Computed values

HSE06 hybrid DFT run on ordered Cu2Zn0.5Cd0.5SiS2Se2 (No. 1) (remark: doubtful: it includes the strain energy of another functional's geometry) finished: energy of mixing ΔE_mix (reference states: Cu2ZnSiS2Se2 and Cu2CdSiS2Se2, both in space group C2) = 4.686 meV per atom